Simulation summary

According to r²SCAN+rVV10, Ta<sub>5</sub>AuBiAg<sub>5</sub>Cs<sub>12</sub>Te<sub>22</sub>Se<sub>2</sub> [C2] has a magnetization M of 0.00 μB/atom.

At the DFT-r2SCAN level, Tl<sub>9</sub>GaTi<sub>3</sub>O<sub>12</sub> (thallium gallium titanium oxide) [P2<sub>1</sub>] shows a magnetization M of 0.00 μB/atom.

According to HSE06+D3, CsCuTe [P4/nmm] has a magnetization M of 0.00 μB/atom.

At the DFT-r2SCAN level, Zr<sub>2</sub>Sc<sub>4</sub>YCsN<sub>8</sub> [P6<sub>3</sub>/mmc] shows a magnetization M of 0.00 μB/atom.

According to DFT-r2SCAN, Zr5B8Sb2 [P-6m2] has a magnetization M of 0.00 μB/atom.

At the r²SCAN+rVV10 level, Na2Pd5AlI2Cl2 [I4/mmm] (remark: the magnetic order is undecided) shows a magnetization M of 0.09 μB/atom.

According to r²SCAN+U, CuVO<sub>3</sub> (copper vanadium oxide) [R3c] has a magnetization M of 0.00 μB/atom.

At the DFT-r2SCAN level, the Co-Pd compound CoPd<sub>2</sub> [P6<sub>3</sub>/mmc] shows a magnetization M of 0.92 μB/atom.